First-principles data

low-density amorphous InGaZnO₄ (5.53 g/cm³) with an O vacancy, independent structural model 8 with 168 atoms by r2SCAN + transition-state theory (remark: a learned potential made the glass; not checked against measurements) -> lg(D / cm² s⁻¹) at 100 °C, Fermi level at EC, with trapping at charge 0 -18.7, lg(D / cm² s⁻¹) at 200 °C, Fermi level at EC, with trapping at charge 0 -15.1, lg(D / cm² s⁻¹) at 300 °C, Fermi level at EC, with trapping at charge 0 -12.8, lg(D / cm² s⁻¹) at 400 °C, Fermi level at EC, with trapping at charge 0 -11.2